DFT results

When SrMg2Bi2(0001) (P-3m1) deposited on RbDyS2(0001) (R-3m) is calculated with r2SCAN+rVV10, the work per unit area to separate the interface into two free surfaces is 0.180 J m-2, the minimum atom–atom distance between film and substrate is 3.70 Å and the interfacial dipole energy is 0.751 eV. We ran r2SCAN+rVV10 on a film of CuAu(101) on TiO2-terminated SrTiO3(001) (remark: this method failed a lab check: a work of adhesion's change between two substrates) and found that its reversible work per unit area to separate the interface into two free surfaces is 1.10 J m-2, its Wad (capped at 2γ_metal) is 1.10 J m-2 and its Young–Dupré contact angle is 103 °.